First-principles data

| compound | method | remark | electronic energy of reaction [eV] | free energy of reaction, ΔG<sub>r</sub>, at 200 °C and a partial pressure of 1 bar for each gas [eV] | free energy of reaction, ΔG<sub>r</sub>, at 300 °C and a partial pressure of 1 bar for each gas [eV] | free energy of reaction, ΔG<sub>r</sub>, at 400 °C and a partial pressure of 1 bar for each gas [eV] |
|---|---|---|---|---|---|---|
| the reaction MoCp2Cl2(g) + SiH4(g) → Mo(s) + 2 CpH(g) + SiCl2(g) + H2(g) | r2SCAN+rVV10//rev-vdW-DF2 | this method missed its lab check, putting depositions too far uphill | 1.45 | -0.21 | -0.54 | -0.87 |